Computed values

At the SG4 level, the neutral point defect V(Zr) (site 3 of 3) in YZr₅N₆ (#12) (36-atom cell) shows a density of states within about 0.4 eV of the Fermi level of 0.250 states/eV per atom.
According to rev-vdW-DF2, a (111) slab of Rh₃Ga (about 13 Å thick, with Pt for the outermost Ga) has a calculated band gap of 0.0 eV.